At the r2SCAN level, a neutral molybdenum-site vacancy (V_Mo) (site 1 of 2) in MoN2Zr in R-3, no. 148 (48-atom cell) shows a density of states within about 0.4 eV of the Fermi level of 0.312 states/eV per atom.

At the PBEsol level, neutral gallium on the indium site (Ga_In) (5-fold site) in Ca2GaIn3Zn4 in P-4m2, no. 115 (30-atom cell, from the pure elements) shows a defect formation energy of -0.29 eV.

At the MACE-MPA-0 (machine-learned potential) level, AgPbS4SnY in P2/m, no. 10 shows an energy of formation of -0.86 eV/atom.

At the r2SCAN level, a (10-10) slab of BaCa3Pd in P63/mmc, no. 194 (7.0 Å film) shows a work function of 2.59 eV.

At the r2SCAN level, Pb2Pd in I4/mcm, no. 140 shows a lattice constant a of 6.929 Å, a lattice constant c of 5.906 Å, a density of 12.20 g/cm³, a mean distance to the nearest neighbour of 2.974 Å and a shortest distance between two atoms of 2.953 Å. Measurements on it find a = 6.849, c = 5.833 Å (CuAl2 type, X-ray diffraction).

At the rMS-RPBEl level, F4LiV in Cmmm, no. 65 (remark: doubtful: it includes the strain energy of another functional's geometry) shows an energy of formation of -2.82 eV/atom.

At the r2SCAN level, AlC2GaTa4 in P-6m2, no. 187 shows a theoretical band gap of 0.00 eV.

At the BEEF-vdW level, O4VZn2 in Imma, no. 74 shows a largest spin moment on one atom of 0.993 μB.

At the r2SCAN level, AsC2CdTa4 in Amm2, no. 38 shows a volume of 15.0 Å³/atom.

According to MACE-MPA-0 (machine-learned potential), a (1 0 0) slab of PrSn2 in Cmmm, no. 65 (4.5 Å film) has a surface energy of 0.74 J/m2.

According to LDA, CoCuInBi in Pmc21 has a density of states within about 0.2 eV of the Fermi level of 0.727 states/eV per atom.

At the LDA level, a neutral bismuth-site vacancy (V_Bi) in BiPt2Se3 in R-3m, no. 166 (48-atom cell, from the pure elements) (remark: doubtful: it includes the strain energy of another functional's geometry) shows a defect formation energy of 0.45 eV.